Computed values

We ran DD-r²SCAN on a C-for-O substitution neighboring a La-for-Hf substitution (C_O–La_Hf) in monoclinic hafnia (P2_1/c) (at the O site with 3 Hf neighbors (average distance 2.08 Å), spin moment 2 μB in the +1 charge state and 1 μB in the 0 charge state, with the 0 charge state in a metastable structure) (remark: it has rearranged away from the named sites; one charge is never the lowest (negative U); the host also self-traps holes; such barriers missed their lab check, and real ones can be far lower) and found that its classical capture barrier from the configuration-coordinate curves (hole capture at charge 0) is 1.11 eV and its Marcus capture barrier (hole capture at charge 0) is 1.17 eV.
We ran r2SCAN on an As-for-N substitution neighboring a F-for-N substitution (As_N–F_N) in hexagonal gallium nitride (M_tot = 1 μ_B at q = +1, M_tot = 0 μ_B at q = 0) (remark: one charge is never the lowest (negative U); such barriers missed their lab check, and real ones can be far lower) and found that its classical capture barrier from the configuration-coordinate curves (electron capture at charge +1) is 0.00 eV, its Marcus capture barrier (electron capture at charge +1) is 0.00 eV and its Marcus capture barrier (hole capture at charge 0) is 0.07 eV.
When Ru on Sn's site in rutile SnO2 (P42/mnm) (net spin 3 μB at charge +1 and 2 μB at charge 0) is calculated with HISS (remark: such barriers missed their lab check, and real ones can be far lower), the classical capture barrier from the configuration-coordinate curves (electron capture at charge +1) is 0.80 eV, the Marcus capture barrier (electron capture at charge +1) is 0.84 eV, the classical capture barrier from the configuration-coordinate curves (hole capture at charge 0) is 0.30 eV and the Marcus capture barrier (hole capture at charge 0) is 0.27 eV.
When N on B's site in BN (F-43m) (net spin 1 μB at charge -1 and 0 μB at charge -2, in a metastable form at charge -1) is calculated with r2SCAN (remark: such barriers missed their lab check, and real ones can be far lower), the classical capture barrier from the configuration-coordinate curves (electron capture at charge -1) is 0.00 eV and the Marcus capture barrier (electron capture at charge -1) is 0.00 eV.
When a Ti-for-Ge substitution (Ti_Ge) in alpha-quartz germania (P3_121) (M_tot = 1 μ_B at q = +1, M_tot = 0 μ_B at q = 0) is calculated with HISS (remark: the same atoms are lower as another defect; the carrier changes its orbital on the way; from an extrapolated curve; such barriers missed their lab check, and real ones can be far lower), the classical capture barrier from the configuration-coordinate curves (hole capture at charge 0) is 0.06 eV.
When a Zr-for-Si substitution neighboring an O interstitial (Zr_Si–O_i) in alpha-quartz silica (net magnetization 1 μB (q = -1), 0 μB (q = -2), metastable geometry for q = -1) is calculated with HSE06 (remark: such barriers missed their lab check, and real ones can be far lower), the classical capture barrier from the configuration-coordinate curves (electron capture at charge -1) is 0.35 eV, the Marcus capture barrier (electron capture at charge -1) is 0.43 eV and the Marcus capture barrier (hole capture at charge -2) is 0.64 eV.
We ran HSE06 on a N-for-O substitution (N_O) in baddeleyite (zirconium dioxide) (O site with Zr coordination number 3 and average bond distance 2.09 Å, supercell moment 0 μB for charge +1, 1 μB for charge 0) (remark: one charge is never the lowest (negative U); a lower electronic state was found; one vibration describes it poorly; from an extrapolated curve; such barriers missed their lab check, and real ones can be far lower) and found that its classical capture barrier from the configuration-coordinate curves (electron capture at charge +1) is 0.04 eV and its Marcus capture barrier (electron capture at charge +1) is 0.00 eV.
When a P-for-Si substitution neighboring a N-site vacancy (P_Si–V_N) in beta-silicon nitride (N site with Si coordination number 3 and average bond distance 1.74 Å, supercell moment 0 μB for charge 0, 1 μB for charge -1) is calculated with r2SCAN (remark: one charge is never the lowest (negative U); from an extrapolated curve; such barriers missed their lab check, and real ones can be far lower), the classical capture barrier from the configuration-coordinate curves (electron capture at charge 0) is 0.06 eV and the classical capture barrier from the configuration-coordinate curves (hole capture at charge -1) is 1.44 eV.
When Zn on Si's site next to interstitial Cu in diamond cubic Si (Fd-3m) (net spin 2 μB at charge +1 and 1 μB at charge 0) is calculated with r2SCAN (remark: the spin is unsure; the carrier changes its orbital on the way; one charge would lose its carrier to a band; depends on the cell's size; from an extrapolated curve; such barriers missed their lab check, and real ones can be far lower), the classical capture barrier from the configuration-coordinate curves (hole capture at charge 0) is 0.08 eV.
We ran r2SCAN on a C-for-O substitution (C_O) in hexagonal lanthana (M_tot = 2 μ_B at q = 0, M_tot = 1 μ_B at q = -1) (remark: such barriers missed their lab check, and real ones can be far lower) and found that its classical capture barrier from the configuration-coordinate curves (electron capture at charge 0) is 0.53 eV and its Marcus capture barrier (electron capture at charge 0) is 0.54 eV.
We ran r2SCAN on an O-site vacancy neighboring an O-site vacancy (V_O–V_O) in ordered Hf0.5Zr0.5O2 (Pc) (O site with Hf×2, Zr×1 at ⟨d⟩ = 2.11 Å plus O site with Hf×2, Zr×2 at ⟨d⟩ = 2.19 Å, spin moment 0 μB at q = +2, 1 μB at q = +1) (remark: a lower electronic state was found; from an extrapolated curve; such barriers missed their lab check, and real ones can be far lower) and found that its classical capture barrier from the configuration-coordinate curves (electron capture at charge +2) is 0.03 eV.
When an Al-for-Ga substitution neighboring a Ga-site vacancy (Al_Ga–V_Ga) in InGaZnO4 (IGZO) (P2/m) (ordered-cation model, N↑ − N↓ equivalent to 1 μB at q = 0 and 0 μB at q = -1) is calculated with HISS (remark: one charge is never the lowest (negative U); such barriers missed their lab check, and real ones can be far lower), the classical capture barrier from the configuration-coordinate curves (electron capture at charge 0) is 0.00 eV, the Marcus capture barrier (electron capture at charge 0) is 0.00 eV and the Marcus capture barrier (hole capture at charge -1) is 0.10 eV.